DFT results

r²SCAN+rVV10 with HSE06 band edges run on Fm-3m Ar(100)/R-3m B6O(01-12) heterojunction finished: valence offset (film less substrate) = -4.64 eV, conduction offset (film less substrate) = 2.97 eV
r²SCAN+rVV10 with HSE06 band edges run on Pnma GeS(001) on P21/c TaON(100) finished: valence offset (film less substrate) = 2.70 eV, conduction offset (film less substrate) = 1.31 eV
r²SCAN+rVV10 with HSE06 band edges run on I-42m Cu2CdSnTe4(001)/R3m GeTe(11-20) heterojunction finished: valence offset (film less substrate) = 0.105 eV, conduction offset (film less substrate) = -0.0880 eV
r²SCAN+rVV10 with HSE06 band edges run on Cm AlGa3N4(010) [wurtzite (11-20)]/P3121 GeO2(10-10) heterojunction finished: valence offset (film less substrate) = 1.19 eV, conduction offset (film less substrate) = -0.510 eV